Within r²SCAN+rVV10, a surface Ir atom (bonded to H and 9 Ir, and to B of the adsorbate; 0.1 Å above the adsorbate-free surface's top heavy atom; one of 2 alike) beside reacted BH3 (split into BH (on Ir) and 2 × H (on Ir)) on clean Ir(111) (adsorbed at a surface density of 0.98 × 10¹⁴ per cm²) (remark: other products may be lower) is found to have a bonded Ir–H distance of 1.58 Å, a d_min(Ir–Ir) of 2.69 Å, an upper end of the Ir–Ir bond-length range of 2.82 Å and an iridium–boron bond distance to the adsorbate of 2.13 Å.